First-principles data

We ran HSE06 ΔSCF on r2SCAN geometries on an O atom (of a hydroxyl; neighbours In at 2.13 Å (which has 5 O), In at 2.19 Å (6 O); H at 0.987 Å; 0.99 Å from the defect) at interstitial H (charge +1; as a hydroxyl; nearest metals In at 2.6 Å, In at 2.6 Å, In at 2.9 Å, Ga at 3.1 Å and In at 3.1 Å) in low-density amorphous InGaZnO4 (5.24 g/cm³) (remark: a learned potential made the glass; without the cell's charged background, about 0.2 eV higher per unit of positive charge) and found that its core-level O 1s binding-energy shift (relative to its element's mean in the defect-free film) is 0.96 eV.